| crystal | case | functional | remark | result |
|---|---|---|---|---|
| OH-terminated amorphous HfO2 (6.7 OH nm⁻²) | tetrakis(dimethylamido)hafnium adsorbed on a full inhibitor layer of butyltrihydroxysilane (bound by Si(nBu)(OH)3 + OH* → SiC4H11O3* + H2O; 4.2 per nm²), 1.19 nm² periodic slab model | HSE06-D3(BJ)//r2SCAN+rVV10 | not checked against measurements; one patch of a glass that a learned potential made; the reference layer relaxed to a lower form | molecular adsorption energy (negative if bound) -0.74 eV |
| bare (110) face of copper | reaction Ru(tmm)(CO)3 → Ru(tmm)(CO)2* + CO* (Ru(tmm)(CO)3 = tricarbonyl(trimethylenemethane)ruthenium) at a full inhibitor layer of aniline (bound by aniline → C6H6N* + ½ H2; 3.7 per nm²), less one molecule per cell,, 1.08 nm² slab cell, gas phase at 10 Pa | transition-state theory on r2SCAN+rVV10 | not checked against measurements; the inhibitors move aside, over an unknown barrier; the top may be a constrained point on the way into the layer; with estimated vibrations | Arrhenius activation energy of the reaction from the adsorbed state (250 °C) 0.61 eV; log10 of the prefactor of the reaction from the adsorbed state in s⁻¹ (250 °C) 12.5; log10 of the rate constant of the reaction from the adsorbed state in s⁻¹ (250 °C) 6.7; log10 of the reverse rate constant in s⁻¹ (250 °C) 8.1; log10 of the forward rate per site in s⁻¹, ignoring the reverse reaction (250 °C) 0.0 |
| clean TiN(100) | reaction CCTBA → Co2(CO)5(C6H10)* + CO* (CCTBA = dicobalt hexacarbonyl tert-butylacetylene) at a full inhibitor layer of butanethiol (bound by BuSH → C4H9S* + ½ H2; 5.6 per nm²), 1.78 nm² periodic slab model | rev-vdW-DF2//r2SCAN+rVV10 | not checked against measurements; from a constrained structure, not a true saddle; its electronic state is in doubt; the reference layer relaxed to a lower form | activation barrier (from the adsorbed state) 6.96 eV |
| amorphous SiO2 with 4.1 OH per nm², carrying the product of O-H* + Mo(PhEt)2 → O-Mo(PhEt)(PhEt·H)* | reaction Mo(PhEt)(PhEt·H)* + H2 → MoH(PhEt)* + PhEt·H2, 1.45 nm² cell, gas at 10 Pa | transition-state theory on optB88-vdW//r2SCAN+rVV10 | not checked against measurements; a lower path may exist; one patch of a glass that a learned potential made; the precursor's own reaction is doubtful; the slab has a lower form | log10 of the net rate per site in s⁻¹, ignoring competing reactions (150 °C) -14.2 |
| bare (110) face of tungsten | MoF6 adsorbed on a full inhibitor layer of ethanol (bound by EtOH → C2H5O* + ½ H2; 6.7 per nm²), less one molecule per cell,, 1.48 nm² periodic slab model | r2SCAN+rVV10 | not checked against measurements; the adsorbed precursor is ionized, so this holds only at about one per cell; the reference layer relaxed to a lower form | molecular adsorption energy (negative if bound) -2.08 eV |
| bare (0001) face of ruthenium | RuO4 adsorbed on a full inhibitor layer of 1-octanethiol (bound by OctSH → C8H17S* + ½ H2; 5.7 per nm²), 1.57 nm² slab cell, gas phase at 10 Pa | transition-state theory on rev-vdW-DF2//r2SCAN+rVV10 | not checked against measurements; it binds more strongly between the inhibitors; the adsorbed precursor is ionized, so this holds only at about one per cell; with estimated vibrations | log10 of the equilibrium fractional coverage by the intact molecule, ignoring reactions (250 °C) -6.2 |